Simulation summary

calcium metatantalate (C2/m)
functional: PBEsol
effective mass of electrons: 1.19 mₑ

Ga3SeS2 (P-1)
functional: rev-vdW-DF2
effective mass of electrons: 0.16 mₑ

Mg2Cd2Zn2Se3S3 (P1)
functional: PBEsol
effective mass of electrons: 0.15 mₑ

NaAsTi2O6 (C2/m)
functional: r2SCAN
effective mass of electrons: 1.45 mₑ

Sr2BiTaO6 (R-3)
functional: r²SCAN+D3(BJ)-ATM
remark: doubtful
effective mass of electrons: 0.84 mₑ

LiZrNO (Pmmn)
functional: r2SCAN
effective mass of electrons: 0.72 mₑ

Li2TaNbO6 (P1)
functional: LDA
remark: doubtful
effective mass of electrons: 3.11 mₑ

Ag2LuGaSe2Te2 (C2)
functional: MS-PBEl
effective mass of electrons: 0.20 mₑ

Ga2Al2P3Sb (C2)
functional: r2SCAN
remark: doubtful
effective mass of electrons: 0.30 mₑ

SrPdCl4 (I4/mcm)
functional: r2SCAN
effective mass of electrons: 0.74 mₑ

BaSr2WO6 (C2/m)
functional: mTASK
remark: doubtful
effective mass of electrons: 1.24 mₑ

yttrium monoaluminate (P3m1)
functional: WC
effective mass of electrons: 0.39 mₑ

Sr3ZnN2O (P4/mmm)
functional: vdW-DF2
effective mass of electrons: 0.29 mₑ

Al2IClBr4 (P1)
functional: TASK
effective mass of electrons: 1.04 mₑ

HfSi2GeO8 (Cmm2)
functional: GAM
effective mass of electrons: 0.46 mₑ

HfPtS3Se (Cm)
functional: TM
effective mass of electrons: 0.46 mₑ

CuAgCdSnS2Te2 (C2)
functional: HSE06
effective mass of electrons: 0.11 mₑ

Sr4H5F3 (P-43m)
functional: r2SCAN
effective mass of electrons: 1.07 mₑ

Zn4SSeTe2 (P3m1)
functional: r2SCAN
effective mass of electrons: 0.15 mₑ

KSnH (P21/m)
functional: HLE17
effective mass of electrons: 0.19 mₑ

In4S4TeSe (Imm2)
functional: PBEsol
effective mass of electrons: 0.23 mₑ

Rb2Li2Cd2SeS3 (C2)
functional: r2SCAN
effective mass of electrons: 0.26 mₑ

KLiCdS2 (P3m1)
functional: r2SCAN
effective mass of electrons: 0.25 mₑ

Ca2AuP (Fm-3m)
functional: PBEsol
remark: doubtful: the gap is so narrow that the bands may be inverted
effective mass of electrons: 0.13 mₑ

B6Sb5P (P31m)
functional: r²SCAN+D3(BJ)
effective mass of electrons: 0.29 mₑ

FrCs2K3Br6 (C2/m)
functional: r²SCAN+rVV10
effective mass of electrons: 0.37 mₑ

Be3Zn3S4Te2 (P3m1)
functional: HSE06
effective mass of electrons: 0.24 mₑ

Mg4TaNbN6 (C2)
functional: AM05
effective mass of electrons: 0.39 mₑ

magnesium selenate (I-4)
functional: PBEsol
effective mass of electrons: 0.71 mₑ

Hf2PtS4Se2 (P3m1)
functional: TASK
effective mass of electrons: 0.58 mₑ

CaSc2O4 (Fd-3m)
functional: r²SCAN+D3(BJ)
effective mass of electrons: 0.87 mₑ

AgP3O6 (P2/m)
functional: HSE06
effective mass of electrons: 1.09 mₑ